{"compound": "tin indium bismuth telluride (SnInBiTe4)", "system": "2D sheet, uniaxial Δa/a_0 = +2%, with a the shortest lattice vector", "method": "AM05", "remark": "doubtful", "VBM depth below vacuum [eV]": 5.07}
{"compound": "lead diiodide (PbI2)", "system": "2D sheet, strained +1% along both in-plane axes", "method": "WC", "VBM depth below vacuum [eV]": 6.36}
{"compound": "GeBiSbSe4", "system": "2D sheet", "method": "DFT-PBEsol", "VBM depth below vacuum [eV]": 5.39}
{"compound": "ordered PbSe0.5Te0.5", "system": "2D sheet", "method": "DFT (LDA)", "remark": "doubtful", "VBM depth below vacuum [eV]": 4.52}
{"compound": "GeSb2Te4", "system": "sheet", "method": "DFT (LDA)", "remark": "doubtful", "VBM depth below vacuum [eV]": 5.23}
{"compound": "GeBi2Se4", "system": "2D sheet", "method": "DFT-HSE06", "remark": "doubtful", "VBM depth below vacuum [eV]": 5.09}
{"compound": "silver monofluoride (AgF)", "system": "2D sheet", "method": "DFT-r2SCAN", "VBM depth below vacuum [eV]": 5.66}
{"compound": "chromium phosphorus tetrasulfide (CrPS4)", "system": "2D sheet", "method": "DFT-PBEsol", "VBM depth below vacuum [eV]": 5.65}